Computed values

* ordered W0.5Mo0.5O3 (Pmc2_1), sheet, 2L: r2SCAN+rVV10 CBM effective mass 0.51 m0
* HfZrSiGeO8 (I-4m2): DFT-PBEsol CBM effective mass 0.74 m0